Simulation summary

Q: What does HSE06 ΔSCF on r2SCAN+rVV10 geometries give for a surface Zr atom (bonded to 6 O, and to O of the adsorbate; 1.1 Å below the adsorbate-free surface's top heavy atom) beside the adsorbed product of the step O-Hf(NMe2)3* + H2O → O-Hf(NMe2)2(OH)* + HNMe2 (earlier: Hf(NMe2)4 binds at O-H and loses NMe2 as HNMe2) on hydroxylated monoclinic ZrO<sub>2</sub> (001) facet with 7.5 μ-OH groups per nm² (coverage 0.93 × 10¹⁴ cm⁻²) (remark: its lab check passed, but had no case like this; the product may have lower forms; less sure for a transition metal in a compound)?
A: The ΔE<sub>B</sub>(Zr 3d5/2) relative to the substrate line is -0.05 eV.

Q: What does PBEsol ΔSCF on r2SCAN+rVV10 geometries give for a Zr atom (bonded to 4 Cl, and to 2 O of the surface) of intact adsorbed ZrCl4 on clean m-HfO<sub>2</sub>(001) (coverage 0.95 × 10¹⁴ cm⁻²) (remark: not checked against measurements; the surface is metastable, as it has a lower form; partly dissociated, with a bond stretched by over 18%; a bond of the surface opens; less sure for a transition metal in a compound)?
A: The XPS chemical shift of Zr 3d5/2 vs. Zr bonded to 4 Cl in ZrCl<sub>4</sub>(g) is -1.75 eV.

Task: estimate the HSE06 ΔSCF on r2SCAN+rVV10 geometries result for a Zr atom (in C6H18N3Zr; bonded to 3 N, and to 2 O of the surface) of the adsorbed product of the step Zr(NMe2)4 → Zr(NMe2)3* + NMe2* on bare wurtzite ZnO(10-10) (coverage 0.75 per nm²) (remark: not checked against measurements; the product may have lower forms; less sure for a transition metal in a compound).
Answer: ΔBE(Zr 3d5/2) relative to Zr bonded to 4 N in gas-phase Zr(NMe2)4 1.41 eV

Task: estimate the HSE06 ΔSCF on r2SCAN+rVV10 geometries result for a Zr atom (in a molecule with no bond to the surface; bonded to 4 N) of intact adsorbed Zr(NMe2)4 on α-cristobalite SiO<sub>2</sub> (101) with silanol number α<sub>OH</sub> = 4.9 nm⁻² (single silanols) (coverage 0.61 × 10¹⁴ cm⁻²) (remark: not checked against measurements; at best metastable, as a reacted form is lower; less sure for a transition metal in a compound).
Answer: ΔBE(Zr 3d5/2) relative to Zr bonded to 4 N in gas-phase Zr(NMe2)4 0.82 eV